Simulation summary

Formula  Symmetry  Case  Functional  Remark  Result  expt.
triclinic Ge3N4O2Si  P1  -  PBEsol  -  theoretical band gap 3.2 eV  -
rhombohedral NbSSe  R3m  sheet, 1-layer  PBE  doubtful  work function 5.9 eV  -
orthorhombic InN2Sc  Pmmn  V_N⁰ center (next to 4 In and 2 Sc), relative to the pure elements, supercell of 32 atoms  r²SCAN  -  formation energy 2.9 eV  -
GeO2  I41/amd  -  PBEsol  -  static dielectric constant 12  GeO2 (phase not stated): static permittivity 7.44 (in the basal plane, 298 K, infrared)
GeSiTi2  -  (100) film, approximately 7 Å thick, indexed in the ordered unit cell, with Pt on the outermost Ti sites  r²SCAN  -  theoretical band gap 0.0 eV  -
monoclinic HfS8Sn3  P2/m  As_S center (site 2 of 4), x_As = 12.5%  r2SCAN+rVV10  doubtful  net spin moment of the cell 0.121 μB; largest spin moment on one atom 0.039 μB  -
(111) CaF2-type platinum dialuminide surface  -  6.8-Å-thick slab  MEAM (force field)  -  surface energy 0.5 J/m2  -
hexagonal zinc telluride  P6_3mc  Bi_Te center, substitution level 1/18  SevenNet-l3i5 (machine-learned potential)  -  substitution energy 1.5 eV  -
trigonal MoN2V  P-3m1  -  PBE  -  density of states within about 0.4 eV of the Fermi level 0.468 states/eV per atom  -
Pt2NiCuAl5  P3m1  (11-20) surface, 4.0 Å film  PBEsol  -  density of states within about 0.2 eV of the Fermi level 0.539 states/eV per atom  -
(100) tetragonal GaIn3Te4 surface  I-42m  4.1-Å-thick slab  LDA  -  surface energy 0.3 J/m2  -
AgCuNiSn  Pmn21  (100) surface, 4.5 Å film  r²SCAN  doubtful  density of states within about 0.2 eV of the Fermi level 0.610 states/eV per atom  -
3R-moly disulfide  -  sheet, 3-layer slab  PBEsol  doubtful  electron affinity 4.3 eV  MoS2 (P63/mmc): electron affinity 4 eV
rhombohedral Al2LaO6Y  R32  V_Y⁰ center, relative to the pure elements, supercell of 40 atoms  r²SCAN  doubtful: it includes the strain energy of another functional's geometry  formation energy 13.1 eV  -
orthorhombic O4Sn3Zn  Pmm2  -  MACE-MPA-0+D3(BJ) (machine-learned potential)  -  shear modulus (Hill average) 16.89 GPa; Young's modulus (Hill average) 44.64 GPa  -
ζ′-Au5Sn  -  Pd_Au center (next to 10 Au and 2 Sn), x_Pd = 5%  LAK  -  density of states within about 0.4 eV of the Fermi level 0.282 states/eV per atom  -
trigonal MgS3Se3Zn5  P3m1  V_Se⁰ center (site 3 of 3), relative to the pure elements, supercell of 36 atoms  PET-OMat-S+D3(BJ) (machine-learned potential)  -  formation energy 3.5 eV  -
InAuPdSn  P3m1  (11-20) surface, 6.3 Å film  PBE  -  density of states within about 0.2 eV of the Fermi level 0.516 states/eV per atom  -
rhombohedral tetraindium tritelluride (In4Te3)  R-3m  Pb_In center (next to 6 Te), substitution level 1/16  r²SCAN  -  lattice constant a 4.387 Å; lattice constant c 39.16 Å; mean distance from the doped site to its 6 nearest neighbours 3.223 Å; change in volume per atom 1.285 %  -
trigonal tungsten hemicarbide (W2C)  P-31m  W_i⁰ center, supercell size: 27 atoms  PBEsol  -  density of states within about 0.4 eV of the Fermi level 0.457 states/eV per atom  -
trigonal Ga4SeTe3  P3m1  Ga_Te⁰ center (site 1 of 3), 32-atom supercell at +2.25% equibiaxial strain parallel to (0001), pure elements as reservoirs  MACE-MPA-0+D3(BJ) (machine-learned potential)  -  formation energy 1.8 eV  -
triclinic Al6Ga3InP12Sc2  P1  -  LDA  -  volume 21 Å³/atom  -
(11-20) trigonal CHfW surface  P3m1  6.2-Å-thick slab  PW91  -  work function 3.0 eV  -
monoclinic Al4As2GaP3  Cm  -  GFN1-xTB (tight binding)  -  volume 22 Å³/atom  -
hexagonal GeNiPd  P-62m  -  SevenNet-0 (machine-learned potential)  -  volume 14 Å³/atom  -
Pb2SnSe2Te  Imm2  -  AM05  doubtful: it includes the strain energy of another functional's geometry  formation energy -0.5 eV/atom  -
(001) B20 RhSn surface  -  10.3-Å-thick slab  PBEsol  -  surface energy 1.2 J/m2  -
ilmenite-type zinc metagermanate  R-3  Zn_Ge⁰ center, supercell size: 40 atoms  PBE  -  mean outward shift of the defect site's first shell of neighbours 0.106 Å; largest shift of a host atom 0.154 Å  -
orthorhombic Al2CuRu  Amm2  V_Ru⁰ center (next to 8 Al, 3 Cu and 3 Ru), relative to the pure elements, supercell of 24 atoms  PBEsol  -  formation energy 1.8 eV  -
(110) tetragonal NiRu surface  P4/mmm  10.9-Å-thick slab  LDA  -  density of states within about 0.2 eV of the Fermi level 1.530 states/eV per atom  -
skippenite (Bi2Se2Te)  R-3m  sheet, 2-layer slab  HSE06@PBE  -  electron affinity 4.6 eV  -
HfSSe  -  V_Se⁰ center in a sheet, supercell size: 36 atoms  rev-vdW-DF2  -  work function 5.0 eV  -